HSE06 predicts that YPO2F2 (space group P-4m2) (remark: doubtful: it includes the strain energy of another functional's geometry) has an enthalpy of formation of -2.34 eV/atom.